Computed values

Mg2Zn5O7 (space group C2/m) was studied in HSE06, where its computed largest gap near EF equals 3.380 eV and its computed HOMO-LUMO energy gap ΔEHL equals 3.380 eV.

Within HSE06, a neutral Cd monovacancy (V_{Cd}) in Ag1 Cd1 K1 S2 (space group P2/c, No. 13) (30 atoms per supercell) is found to have an average outward displacement of the defect's nearest neighbors of -0.091 angstrom and a maximum host-atom displacement of 1.292 angstrom.

Within optPBE-vdW, the (110) surface of TaNb2W3 (space group P4/mmm) (4.5 Å film) (remark: doubtful: it includes the strain energy of another functional's geometry) is found to have a surface formation energy of 2.85 J/m².

Ge substituting for C (site 3 of 8) in Ta3Si5C8 (space group P3m1) (12.5% Ge) was studied in r2SCAN, where its density of states within about 0.4 eV of the Fermi energy equals 0.296 states/eV per atom.